We ran DD-PBE0 on HSE06 geometries on a complex of a substitutional Ca impurity at the Zr site and a substitutional Ta impurity at the Zr site (Ca(Zr)–Ta(Zr)) in monoclinic zirconia (space group P21/c, #14) (charge -2, spin 1/2, about C1 symmetry, nucleus: Ta with 7 O at 1.97 to 2.25 Å, part of the defect and with the most spin) (remark: transition-metal guests' couplings missed their lab check; the orbital term is left out, and may be large; the isotropic part lacks core polarization) and found that its ¹⁸¹Ta anisotropic hyperfine parameter b (A∥ = a + 2b) is -66.2 MHz.